First-principles data

According to r2SCAN+rVV10//rev-vdW-DF2, PtOCp adsorbed on Pt(111) (remark: the same calculation in rev-vdW-DF2 missed its lab check; an adsorbate's ring lies on the surface, and has nearly left its metal) has a formation energy relative to Pt(s), CH₄(g), H₂O(g) and H₂(g) of 6.80 eV.
According to HSE06, an O vacancy near the interface of GeO2 on Ge(111) (0.6 Å into the amorphous GeO2 from interface 1, at a site bonded to 2 Ge) (remark: one site in one model) has a net spin magnetic moment in charge state +2 of 0.00 μ_B and a closest Ge–Ge distance across the vacancy at charge +2 of 5.06 Å.
At the r2SCAN on HSE06 geometries level, the Sc_Zr–Cl_O pair in monoclinic ZrO₂ (space group #14) (-1 charge state, spin-1/2, at the O site with 3 Zr neighbors at an average distance of 2.09 Å, near-C1 symmetry) shows a total chlorine spin population of 0.01 electrons, a total oxygen spin population of 0.28 electrons, a total scandium spin population of 0.00 electrons and a total zirconium spin population of 0.70 electrons.
According to r2SCAN, Zn→Al substitution (Zn in place of Al) at the Σ3 (111)[1-10] symmetric tilt GB in CsCl-structure IrAl (Al-site substitution at the site of greatest compression, GB area per solute 0.62 nm²) (remark: not checked against measurements) has an E_seg relative to a substitutional site in bulk IrAl (negative if bound) of 0.46 eV.
According to r2SCAN+rVV10, an O atom (in CH3O3S; bonded to S; accepting an H bond from O; one of 2 alike) of the adsorbed product of the step OH* + MeSO3H → O3SMe* + H2O on hydroxylated β-Ga2O3(010), with 5.8 terminal OH and 5.8 bridging OH per nm² (coverage 0.73 per nm²) (remark: the product may have lower forms) has an internuclear distance of the oxygen-sulfur bond of 1.45 Å, a r(H···A) as hydrogen-bond acceptor from O–H of 2.01 Å and a z coordinate relative to the highest non-hydrogen atom of the slab without adsorbate of 1.3 Å.
According to LAK on r2SCAN geometries, rutile GeO₂ (P42/mnm) containing 1.5×10²¹ cm⁻³ substitutional Sb on Ge sites (4.17% site fraction) (periodic neutral impurities, r2SCAN lattice of the undoped host, spin-orbit coupling neglected) (remark: not checked against measurements) has a VBM energy of the doped crystal relative to the pristine VBM, after alignment at the host cores of -0.072 eV, an unfolded spectral weight of the valence band maximum of 99 %, a Sb character at the top of the valence band of 0.0 %, an E_C(doped) − E_C(undoped) with the host cores aligned of -0.116 eV, a conduction-band-edge spectral weight after doping of 99 % and a Sb contribution to the conduction band minimum of 5.8 %.
According to PBEsol on rescaled r2SCAN geometries, a freestanding 1.12-nm-thick (101)-oriented thin film of tetragonal CuAl₂ (space group #140) (18-atomic-layer slab, both surfaces Al-terminated, unrelaxed spacing of 0.34 Å to the subsurface Cu layer, ordered Cl adlayer (4.3 atoms/nm²) on the top surface, T = 300 K, transport along [1-1-1]) (remark: not checked against measurements; for the clean film: partly reconstructed from the ideal cut) has a ballistic conductance relative to the clean film along the same crystal direction of 0.806.
At the HSE06 on r2SCAN+rVV10 geometries level, polar o-Hf₀.₅Zr₀.₅O₂ co-doped on the cation sublattice with Mg (6.25%) and Ta (12.5%) (fully relaxed at zero stress, one Hf₁₃Zr₁₃Ta₄Mg₂O₆₄ special quasirandom structure, uniform switching path that exchanges the polar and spacer layers) (remark: not checked against measurements; may be too low, as this method's own top may lie elsewhere; another path to the same state is lower) shows an activation barrier for ferroelectric switching of 24.8 meV per formula unit.
At the r2SCAN on HSE06 geometries level, Mg on Ga's site next to Mg on Ga's site in zinc-blende GaP (space group F-43m) (charge -1, spin 1/2, about C2v symmetry, nucleus: P with 4 Ga at 2.35 to 2.37 Å, 3.76 Å from the atom with the most spin, mean of 4 alike) (remark: probably depends on the cell's size) shows an integrated spin magnetization in the atom's Voronoi volume of 0.022 electrons.
At the harmonic transition-state theory on optB88-vdW//rev-vdW-DF2 level, the reaction Al(CH3CH(CH2)CH3)(dmap)* → Al(dmap)* + CH3CH(CH2)CH3* on Al/Cu-terminated η2-CuAl(001) (axes b < c < a) (dmap: 1-dimethylamino-2-propoxide) (remark: the same calculation in rev-vdW-DF2 missed its lab check on barriers) shows a decadic logarithm of the forward rate coefficient in s⁻¹ at 200 °C of 3.1, a decadic logarithm of the forward rate coefficient in s⁻¹ at 300 °C of 4.8, a decadic logarithm of the forward rate coefficient in s⁻¹ at 400 °C of 6.0 and a lg(k_rev/s⁻¹) at 300 °C, site-normalised, unit coverages of 4.3.
At the optB88-vdW//rev-vdW-DF2 level, cleavage of Si₂H₆* into SiH₃SiH₂* + H* on a δ-Ni₂Si(100) slab (cell axes b < a < c) terminated by Ni and pre-covered by 5.7 Cl per nm² (slab area 1.05 × 10⁻¹⁴ cm² per cell) (remark: the same calculation in rev-vdW-DF2 missed its lab check on clean surfaces' barriers; the layer rearranges into a higher form than its reference, and a lower one may exist; it may split as it lands; the barrier may be too high, as the path starts above the reactants' lowest state; the saddle has no imaginary mode on a rigid slab) shows an E_a from the adsorbed reactant of 0.66 eV.
At the r2SCAN level, a Ga atom (bonded to 4 O at 1.82 to 1.90 Å) in amorphous InGaZnO_x (In/Ga/Zn molar ratio 1/3/2) (quenched sample no. 6, free of defects) (remark: such values missed their lab check; a learned potential made the glass) shows a ⁷¹Ga quadrupolar coupling constant C_Q of 15.4 MHz and an electric field gradient asymmetry parameter of 0.67.
According to ωB97M-V/C-PCM//B3LYP-D4, the aqueous cleavage of the Si-Si bond of SiF3-SiH2PH2 (a cluster model of phosphorus-doped silicon) by HF2⁻ (3 further explicit waters, etchant at 1 mol/L, an alternative to the lowest path found, associative path) (remark: this method missed its lab check; rough, as a constrained structure stands in for a saddle) has a Gibbs energy of activation at 25 °C taken as the largest increase from the reactants or any preceding minimum of 60.5 kJ mol⁻¹.
According to r2SCAN molecular dynamics, one impact of a neutral 50 eV Ar atom on F-terminated Si(100)-(2×1) (one F per dimer atom) (normal incidence, aimed 0.1 Å from the highest Si atom, on a line passing 0.59 Å from an F 1.5 Å above the top and 0.10 Å from an Si at the top, slab at 0 K, depths below the host's highest atom, negative above it) (remark: one trajectory, not a mean) has a total kinetic energy of the slab atoms after 245.9 fs of 11.80 eV and a total kinetic energy of the slab atoms after 453.7 fs of 10.62 eV.
At the r2SCAN on HSE06 geometries level, Tc on Ga's site in InGaZnO4 (space group P2/m) (Ga and Zn ordered in rows, charge 0, spin 2, about Cs symmetry, nucleus: Ga with 5 O at 1.84 to 2.23 Å, 3.41 Å from the atom with the most spin, mean of 2 alike) (remark: the isotropic part lacks core polarization; in a test radical the isotropic part was over 25% off the all-electron value) shows an isotropic hyperfine parameter a(⁶⁹Ga) of 38.7 MHz and an anisotropic part (A∥ − a_iso)/2 of the ⁶⁹Ga hyperfine interaction of 1.29 MHz.
At the transition-state theory on RPBE//r2SCAN+rVV10 level, the reaction OH* → O* + H* (decomposition of an adsorbed fragment; the group's H moves to a surface Si atom that is two bonds from its site, and its O atom bonds to a surface Ge atom that is bonded to its site) at the two atoms of one dimer (Si-OH and Si-H) on Si₀.₅Ge₀.₅(001)-(2×1) at the Si in-plane lattice parameter (ε = −2.0%), otherwise clean (slab model with a 2.36 nm² lateral cell) (remark: r2SCAN+rVV10 missed its lab check on barriers; one random arrangement of the alloy) shows a lg(k/s⁻¹) at 400 °C of 2.8, a lg(k/s⁻¹) at 600 °C of 5.1, a lg(k/s⁻¹) at 800 °C of 6.5 and a lg(k/s⁻¹) at 1000 °C of 7.5.
According to r2SCAN, the Hᵢ–Hf_Al pair in θ-Al₂O₃ (space group #12) (charge 0, Cs symmetry, local vibrational mode: the 3rd highest of 3) has a Δω_harm (H→D at the defect) of -374.7 cm⁻¹ and a harmonic isotopic frequency ratio ω_H/ω_D (D substituted for the H atom of the defect) of 1.383.
At the transition-state theory on r2SCAN+rVV10 level, the reaction Si-Si + HCl → Si-Cl + H-Si of one molecule with one Si-Si bond in a-Si:H with C_H = 10 at.% (simulation cell: H₁₂Si₁₀₈) (reaction at one typical bond 2.41 Å long, with 4 Si around the attacked silicon and 4 Si around the outgoing one, whose remaining bonds lie 90°, 107° and 118° from the reacting bond) (remark: not checked against measurements; a learned potential made the glass; other bonds change too; some cells of the glass have a lower form; the highest of 2 saddles; no tunnelling or back reaction) shows a common logarithm of the rate per bond in s⁻¹ at sorption equilibrium with 1 bar of gas at 400 °C of 2.3 and a common logarithm of the rate per bond in s⁻¹ at sorption equilibrium with 1 bar of gas at 900 °C of 4.1.
At the ωB97M-V//ωB97X-D3(BJ) level, gaseous IrCp(CO)(thf) (name: carbonyl(cyclopentadienyl)(tetrahydrofuran)iridium) shows a cation relaxation energy (E_relaxed − E_neutral geometry) of -0.34 eV.
At the r2SCAN+rVV10 level, a C atom (bonded to 2 H, C and Zn, and to Hf of the surface) of intact adsorbed ZnEt2 on clean (001) face of HfO₂ in the monoclinic phase (θ = 0.95 nm⁻²) (remark: the surface is metastable, as it has a lower form) shows a C-H bond length (min) of 1.09 Å, a distance from C to its farthest bonded H neighbor of 1.10 Å, a C–C bond length of 1.54 Å, an internuclear distance of the carbon-zinc bond of 2.14 Å, a C–Hf(surf) bond length of 2.45 Å and a z coordinate relative to the highest non-hydrogen atom of the slab without adsorbate of 1.4 Å.
According to DD-RSH-CAM, Er on Ge's site in orthorhombic GeSe (remark: a further charge may be stable; this method missed its lab check) has a q_max (stable charge states) of 1 e and a lowest value of q among the stable charge states of 0.00 e.
According to PBEsol, Mn4 cluster on Cu(100) (lowest-energy geometry found, no chemical reaction with the support) (remark: the same calculation in r2SCAN+rVV10 missed its lab check) has an average adatom–adatom binding energy per atom of the cluster, isolated-adatom reference (positive = attractive) of 0.44 eV, a ΔE for detaching one adatom to infinite separation on the surface of 0.80 eV, an average binding energy per atom of the supported cluster, free-atom reference (positive = bound) of 3.48 eV and a dissociation energy into adsorbed 2-atom and 2-atom clusters of 0.88 eV.
According to rev-vdW-DF2, the reaction Mo(C6H6)(CO)3* → Mo(CO)3* + C6H6* on Mo(110) precovered with 11.4 H per nm² (1.75 nm² cell) (remark: this method missed its lab check on clean surfaces' barriers; the surface itself rearranges; only an estimate, as no saddle converged; the clean surface's value is doubtful) has a TS energy shift, covered minus clean surface, gas-referenced of 4.04 eV.
At the PBEsol level, Ag solute at the coincidence interface between Ru(0001) and Ti(0001) (area per solute 1.01 nm², surface cell ratio 16:13, relative rotation 13.9°, residual Ti strain 2.2% / 2.2%) (remark: the same calculation in r2SCAN missed its lab check; an idealized interface, with no sites tried inside the Ti; a lower structure may exist; the conductor would break within itself first) shows a Rice-Wang change in work of separation per solute atom, solute on the Ru fracture surface (negative if embrittling) of -0.98 eV.
At the rev-vdW-DF2//r2SCAN+rVV10 level, initially bare rutile SnO2(110), after replacing 1.6 O per nm² by 2 F each (1.29 nm² cell) (remark: sensitive to the slab's thickness) shows a vacuum potential energy step change from the unmodified surface, relative to the deep-slab potential of 0.60 eV.
At the TASK level, the arsenic vacancy near the interface between HfO₂ and Ga-terminated GaAs(001) (IF 1, upper cation-terminated (001) GaAs face against HfO₂, depth 1.8 Å in GaAs, NN: 4 Ga) (remark: one site in one model; the defect moves or rebonds away from this site; not converged with the cell's size; the same calculation in HSE06 missed its lab check) shows a (-1/-3) charge transition level above the VBM of GaAs of 0.85 eV.
At the RPBE//r2SCAN+rVV10 level, the reaction Zr(OCH3)* + F* + CH3OH(g) → Zr(OCH3)2* + HF(g) at the added Zr atom (originally bonded to 6 F) on β-ZrF₄(100) with one added ZrF₄ unit (periodic surface cell, 1.54 nm² in area) (remark: not checked against measurements; a state may be metastable) shows a reaction energy for uptake of the ligand of 0.27 eV.
At the r2SCAN-D4//ωB97X-D3(BJ) level, the gas-phase dissociative electron attachment e⁻ + AlCl₂(hmds) → AlCl₂⁻ + hmds (hmds: bis(trimethylsilyl)amido) (remark: not checked against measurements) shows a thermochemical threshold at 0 K of 2.48 eV.
At the r2SCAN+rVV10 on rev-vdW-DF2 geometries level, an ordered monolayer of the thiol C7H8S (R-SH → RS* + ½ H2, R = benzyl) on clean (100) facet of TiN (3.2 molecules/nm², 2 per cell) (remark: this kind of calculation missed its lab check; such changes were mostly too negative) shows a WF shift vs. uncoated substrate of 1.14 eV.
According to RPBE-D3//r2SCAN+rVV10, atomic N adsorbed on GaN(0001), with three Cl for every four top Ga atoms (coverage 0.95 per nm², reacted: NCl (with Cl from the surface, on Ga)) (remark: not checked against measurements; the slab has an unscreened polarization field; other products may be lower) has an energy of reactive adsorption from the gas phase, negative for exothermic adsorption of -2.00 eV.
At the r2SCAN level, a Zn atom (bonded to 4 O; 3.27 Å from the defect) at an O vacancy (charge 0; the missing O was bonded to 1 In and 2 Zn; nearest metals Zn at 1.6 Å, Zn at 1.6 Å, In at 1.9 Å, Zn at 3.3 Å and Zn at 3.4 Å) in a-InZnO (In:Zn = 1:2) (remark: such values missed their lab check; a learned potential made the glass) shows a ⁶⁷Zn C_Q of 25.7 MHz and an electric field gradient asymmetry parameter of 0.64.
At the r2SCAN on HSE06 geometries level, the Hᵢ–N_O pair in rock-salt MgO (charge +1, spin 1/2, about Cs symmetry, nucleus: O with 6 Mg at 2.05 to 2.12 Å, 2.99 Å from the atom with the most spin, mean of 2 alike) (remark: in a test radical the isotropic part was over 25% off the all-electron value) shows a ¹⁷O isotropic hyperfine coupling constant of -0.72 MHz and an anisotropic ¹⁷O hyperfine coupling constant b (A∥ = a + 2b) of -2.50 MHz.